Computed values

C6H2O2F4 (P2_1/c, no. 14) was studied in r²SCAN+rVV10, where its me* (DOS) equals 0.61 m_0, its effective DOS Nc (T = 300 K) equals 1.2e+19 cm^-3, its E_CB2 − E_CB1 equals 1.27 eV, its effective mass (holes) equals 8.8 m_0, its density-of-states mass md* for holes equals 20 m_0 and its valence band effective density of states Nv at 300 K equals 2.3e+21 cm^-3. WCs2F6 (P-3m1, no. 164) was studied in r²SCAN+U, where its me* (DOS) equals 7.7 m_0, its effective DOS Nc (T = 300 K) equals 5.4e+20 cm^-3, its separation between the lowest conduction band and the next one of the same spin equals 2.22 eV, its separation between the spin-up and spin-down conduction band minima equals 0.89 eV, its effective mass (holes) equals 33 m_0 and its density-of-states mass md* for holes equals 17 m_0. Within r2SCAN meta-GGA, PaSrO2N (I4/mcm, no. 140) is found to have a me* (DOS) of 7.5 m_0, an effective DOS Nc (T = 300 K) of 5.1e+20 cm^-3, an E_CB2 − E_CB1 of 0.06 eV, an effective mass (holes) of 0.95 m_0, a density-of-states mass md* for holes of 1.7 m_0 and a valence band effective density of states Nv at 300 K of 5.6e+19 cm^-3. RuCoKCl6 (C2, no. 5) was studied in r²SCAN+U+rVV10, where its me* (DOS) equals 13 m_0, its effective DOS Nc (T = 300 K) equals 1.1e+21 cm^-3, its separation between the lowest conduction band and the next one of the same spin equals 1.29 eV, its effective mass (holes) equals 10 m_0, its density-of-states mass md* for holes equals 7.6 m_0 and its valence band effective density of states Nv at 300 K equals 5.3e+20 cm^-3. Within r2SCAN meta-GGA, PaFrO3 (Pm-3m, no. 221) is found to have a me* (DOS) of 15 m_0, an effective DOS Nc (T = 300 K) of 1.5e+21 cm^-3, an E_CB2 − E_CB1 of 0.11 eV, an effective mass (holes) of 0.98 m_0, a density-of-states mass md* for holes of 2.0 m_0 and a valence band effective density of states Nv at 300 K of 6.9e+19 cm^-3. Within r2SCAN meta-GGA, Pb2BrF3 (C2/m, no. 12) is found to have a me* (DOS) of 0.71 m_0, an effective DOS Nc (T = 300 K) of 1.5e+19 cm^-3, an E_CB2 − E_CB1 of 0.52 eV, an effective mass (holes) of 4.6 m_0, a density-of-states mass md* for holes of 7.5 m_0 and a valence band effective density of states Nv at 300 K of 5.2e+20 cm^-3. Sn2SiS4 (P2_1/c, no. 14) was studied in r²SCAN+rVV10, where its me* (DOS) equals 2.1 m_0, its effective DOS Nc (T = 300 K) equals 7.9e+19 cm^-3, its E_CB2 − E_CB1 equals 0.00 eV, its effective mass (holes) equals 1.5 m_0, its density-of-states mass md* for holes equals 2.3 m_0 and its valence band effective density of states Nv at 300 K equals 8.9e+19 cm^-3. Cu2Cd3P10 (R3m) was studied in r2SCAN meta-GGA, where its me* (DOS) equals 0.57 m_0, its effective DOS Nc (T = 300 K) equals 1.1e+19 cm^-3, its E_CB2 − E_CB1 equals 0.80 eV, its effective mass (holes) equals 0.52 m_0, its density-of-states mass md* for holes equals 2.0 m_0 and its valence band effective density of states Nv at 300 K equals 7.2e+19 cm^-3. β-ZnPrPO (R-3m, no. 166) was studied in r2SCAN meta-GGA, where its me* (DOS) equals 2.4 m_0, its effective DOS Nc (T = 300 K) equals 9.5e+19 cm^-3, its E_CB2 − E_CB1 equals 0.35 eV, its effective mass (holes) equals 0.50 m_0, its density-of-states mass md* for holes equals 1.3 m_0 and its valence band effective density of states Nv at 300 K equals 3.8e+19 cm^-3. Within r²SCAN+U, CrSr3O5 (I4/mcm, no. 140) is found to have a me* (DOS) of 2.9 m_0, an effective DOS Nc (T = 300 K) of 1.2e+20 cm^-3, a separation between the lowest conduction band and the next one of the same spin of 0.62 eV, an effective mass (holes) of 25 m_0, a density-of-states mass md* for holes of 26 m_0 and a valence band effective density of states Nv at 300 K of 3.3e+21 cm^-3. RbNi(SeO4)2 (R-3) was studied in r²SCAN+U, where its me* (DOS) equals 9.2 m_0, its effective DOS Nc (T = 300 K) equals 7e+20 cm^-3, its separation between the lowest conduction band and the next one of the same spin equals 1.94 eV, its effective mass (holes) equals 13 m_0, its density-of-states mass md* for holes equals 11 m_0 and its valence band effective density of states Nv at 300 K equals 8.8e+20 cm^-3. AlSc2F9 (P-3m1, no. 164) was studied in r2SCAN meta-GGA, where its me* (DOS) equals 14 m_0, its effective DOS Nc (T = 300 K) equals 1.4e+21 cm^-3, its E_CB2 − E_CB1 equals 0.00 eV, its effective mass (holes) equals 3.9 m_0, its density-of-states mass md* for holes equals 17 m_0 and its valence band effective density of states Nv at 300 K equals 1.7e+21 cm^-3.